Crystal, Symmetry, Method, Remark, Mixing enthalpy with respect to P42/mnm Li2O and P42/mnm Na2O [meV/atom]
orthorhombic NaLiO, Cmmm, RPA@r2SCAN, doubtful: the cell and its end members may not have kept one structure, 34.47